Simulation summary

1. short-circuited Mo(110)/wurtzite Al0.67Sc0.33N(0001)/Mo(110) capacitor, 8 cation planes thick, ordered alloy with zigzag chains of the rarer cation, bcc Mo strained to fit the film, abrupt single-domain model, with Nb in place of the metal of the electrode's first plane at its top interface, at the top electrode: PBEsol on r²SCAN+rVV10 geometries (remark: the same calculation in r2SCAN+rVV10 missed its lab check; includes any change in the interface's bonding) change in the electron barrier on polarization switching (pointing away from the electrode minus toward it) -0.60 eV
2. a shorted capacitor of polar (Pca21) Hf0.5Zr0.5O2 (001) between Mo(110) electrodes, 8 cation planes thick, ordered alloy, bcc Mo strained to fit the film, single domain, polarization counted from cubic fluorite, with In in place of all the outermost cations and 1/2 O removed for each outermost cation at its top interface, at the top electrode: RPBE on r²SCAN+rVV10 geometries (remark: the same calculation in r2SCAN+rVV10 missed its lab check; an interface reacted; includes any change in the interface's bonding) change in the electron barrier on polarization switching (pointing away from the electrode minus toward it) 0.93 eV
3. ferroelectric Pca2_1 Hf0.5Zr0.5O2(001) film sandwiched between Ti-terminated TiN(111) electrodes under short-circuit conditions, thickness: 8 cation planes, alloy: ordered, electrodes: TiN (B1) strained to the film, model: abrupt single-domain, P reference: cubic fluorite: TASK on r²SCAN+rVV10 geometries (remark: the same calculation in r2SCAN+rVV10 missed its lab check; includes any change in the interface's bonding) change in the electron barrier on polarization switching (pointing away from the electrode minus toward it) 0.64 eV
4. shorted capacitor of wurtzite Al0.67Sc0.33N (0001) on Pt(111) and under Ti(0001), 8 cation planes thick, ordered alloy with zigzag chains of the rarer cation, fcc Pt and hcp Ti strained to fit the film, single domain, at the top electrode: TASK on r²SCAN+rVV10 geometries (remark: the same calculation in r2SCAN+rVV10 missed its lab check; an electrode reconstructed; an interface reacted; includes any change in the interface's bonding) change in the electron barrier on polarization switching (pointing away from the electrode minus toward it) 0.20 eV
5. ferroelectric t-PbZr0.5Ti0.5O3(001) (P4mm) between (001)-oriented iridium plates with no voltage across them, 16 cation planes thick, ending in (Zr,Ti)O2 below and PbO above, ordered alloy, fcc Ir strained to fit the film, abrupt single-domain model, at the top electrode: LDA on r²SCAN+rVV10 geometries (remark: the same calculation in r2SCAN+rVV10 missed its lab check; a band edge is near the Fermi level in r2SCAN+rVV10, so carriers may spill into the film; includes any change in the interface's bonding) change in the electron barrier on polarization switching (pointing away from the electrode minus toward it) 0.10 eV
6. a shorted capacitor of polar (Pca21) Hf0.5Zr0.5O2 (001) between Si-ended CoSi2(001) electrodes, 8 cation planes thick, ordered alloy, fluorite-type CoSi2 strained to fit the film, abrupt single-domain model, polarization counted from cubic fluorite, with 1/2 O added for each outermost cation at its top interface, at the bottom electrode: LDA on r²SCAN+rVV10 geometries (remark: the same calculation in r2SCAN+rVV10 missed its lab check; the electrode is strained by up to 5.1%; includes any change in the interface's bonding) change in the electron barrier on polarization switching (pointing away from the electrode minus toward it) -0.24 eV
7. a shorted capacitor of polar (Pca21) HfO2 (001) between W(110) electrodes, 8 cation planes thick, bcc W strained to fit the film, abrupt single-domain model, polarization counted from cubic fluorite, with 1/2 N added for each outermost cation at its top interface, at the bottom electrode: TASK on r²SCAN+rVV10 geometries (remark: the same calculation in r2SCAN+rVV10 missed its lab check; includes any change in the interface's bonding) change in the electron barrier on polarization switching (pointing away from the electrode minus toward it) -0.60 eV
8. zero-bias MIM junction of FE Hf0.5Zr0.5O2(001) (Pca2_1) with W(110) on both sides, 8-cation-plane ordered alloy film, ε_biaxial = -2%, W (bcc) strained to match, abrupt contacts, single-domain state, P vs. cubic fluorite: LDA on r²SCAN+rVV10 geometries (remark: the same calculation in r2SCAN+rVV10 missed its lab check; includes any change in the interface's bonding) change in the electron barrier on polarization switching (pointing away from the electrode minus toward it) -0.36 eV
9. wurtzite-type Al0.67Sc0.33N(0001) capacitor with Ti-terminated TiN(111) electrodes at zero bias, 8 cation planes thick, ordered alloy with zigzag chains of the rarer cation, rock-salt TiN strained to fit the film, abrupt single-domain model, with Pt in place of the metal of the electrode's first plane at its top interface, at the bottom electrode: TASK on r²SCAN+rVV10 geometries (remark: the same calculation in r2SCAN+rVV10 missed its lab check; the electrode is strained by up to 5.6%; an electrode reconstructed; includes any change in the interface's bonding) change in the electron barrier on polarization switching (pointing away from the electrode minus toward it) -1.16 eV
10. WZ Al0.86B0.14N(0001) between N-terminated MoN(0001) plates with no voltage across them, film thickness: 8 cation planes, alloy order: zigzag minority-cation chains, electrodes: NiAs-type MoN strained to the film, interfaces: abrupt, single domain: spin-polarized r²SCAN+rVV10 on geometries relaxed without spin (remark: the same calculation in r2SCAN+rVV10 missed its lab check; the electrode is strained by up to 6.4%; an electrode reconstructed; sensitive to spin; includes any change in the interface's bonding) change in the electron barrier on polarization switching (pointing away from the electrode minus toward it) 1.42 eV
11. wurtzite-type Al0.75Y0.25N(0001) capacitor with N-terminated ZrN(111) electrodes at zero bias, thickness: 8 cation planes, alloy ordering: zigzag chains of the minority cation, electrodes: B1 ZrN strained to the film, domain state: single: PBEsol with a finer k-mesh on r²SCAN+rVV10 geometries (remark: the same calculation in r2SCAN+rVV10 missed its lab check; an electrode reconstructed; an interface reacted; includes any change in the interface's bonding) change in the electron barrier on polarization switching (pointing away from the electrode minus toward it) 0.75 eV
12. ferroelectric t-PbTiO3(001) (P4mm) between (001)-oriented iron plates with no voltage across them, 17 cation planes with PbO outermost, Fe in the bcc structure strained to the film's in-plane cell, sharp-interface monodomain model: PBEsol with a finer k-mesh on r²SCAN+rVV10 geometries (remark: the same calculation in r2SCAN+rVV10 missed its lab check; carriers spilled into the film in r2SCAN+rVV10, so barriers and fields reflect a pinned band edge, not the interface; electrons in the film probably pin an interface's barrier; includes any change in the interface's bonding) change in the electron barrier on polarization switching (pointing away from the electrode minus toward it) 0.57 eV
13. zero-bias MIM junction of FE ZrO2(001) (Pca2_1) with W(110) on both sides, 8 cation planes thick, bcc W strained to fit the film, abrupt single-domain model, polarization counted from cubic fluorite, with 1 O added for each outermost cation at its top interface, at the bottom electrode: PBEsol on r²SCAN+rVV10 geometries (remark: the same calculation in r2SCAN+rVV10 missed its lab check; includes any change in the interface's bonding) change in the electron barrier on polarization switching (pointing away from the electrode minus toward it) -0.38 eV
14. WZ Al0.86Sc0.14N(0001) between W-terminated WN(0001) plates with no voltage across them, film thickness: 8 cation planes, alloy order: zigzag minority-cation chains, electrodes: NiAs-type WN strained to the film, interfaces: abrupt, single domain: TASK on r²SCAN+rVV10 geometries (remark: the same calculation in r2SCAN+rVV10 missed its lab check; includes any change in the interface's bonding) change in the electron barrier on polarization switching (pointing away from the electrode minus toward it) -0.81 eV
15. short-circuited Pt(111)/wurtzite AlN(0001)/Pt(111) capacitor, 8 cation planes thick, fcc Pt strained to fit the film, single domain, with 1/3 O added for each outermost cation at its top interface, at the top electrode: TASK on r²SCAN+rVV10 geometries (remark: the same calculation in r2SCAN+rVV10 missed its lab check; an electrode reconstructed; an interface reacted; includes any change in the interface's bonding) change in the electron barrier on polarization switching (pointing away from the electrode minus toward it) 1.35 eV
16. a shorted capacitor of wurtzite Al0.67Sc0.33N (0001) between Pt(111) electrodes, 8 cation planes thick, ordered alloy with zigzag chains of the rarer cation, fcc Pt strained to fit the film, abrupt single-domain model, with 1 N removed and 1 O added for each outermost cation at its top interface, at the bottom electrode: r²SCAN+rVV10 (remark: this method missed its lab check; a band edge is near the Fermi level in r2SCAN+rVV10, so carriers may spill into the film; includes any change in the interface's bonding) change in the electron barrier on polarization switching (pointing away from the electrode minus toward it) -0.63 eV, effective screening length -0.028 Å
17. short-circuited Ta(111)/wurtzite Al0.86B0.14N(0001)/Ta(111) capacitor, thickness 8 cation planes, ordered alloy, minority cation in zigzag chains, electrode bcc Ta strained to match the film, single polar domain: PBEsol with a finer k-mesh on r²SCAN+rVV10 geometries (remark: the same calculation in r2SCAN+rVV10 missed its lab check; an electrode reconstructed; an interface reacted; includes any change in the interface's bonding) change in the electron barrier on polarization switching (pointing away from the electrode minus toward it) 0.33 eV
18. a shorted capacitor of wurtzite GaN (0001) between N-ended HfN(111) electrodes, 8 cation planes thick, rock-salt HfN strained to fit the film, abrupt single-domain model: r²SCAN+rVV10 (remark: this method missed its lab check; an electrode reconstructed; sensitive to the k-mesh; a band edge is near the Fermi level in r2SCAN+rVV10, so carriers may spill into the film; electrons in the film probably pin an interface's barrier; includes any change in the interface's bonding) change in the electron barrier on polarization switching (pointing away from the electrode minus toward it) -0.38 eV
19. a shorted capacitor of polar (Pca21) Hf0.5Zr0.5O2 (111) between Pt(111) electrodes, 6 cation planes thick, ordered alloy, fcc Pt strained to fit the film, abrupt single-domain model, polarization counted from cubic fluorite, with 1/2 N added for each outermost cation at its top interface, at the top electrode: PBEsol on r²SCAN+rVV10 geometries (remark: the same calculation in r2SCAN+rVV10 missed its lab check; an electrode reconstructed; includes any change in the interface's bonding) change in the electron barrier on polarization switching (pointing away from the electrode minus toward it) 0.69 eV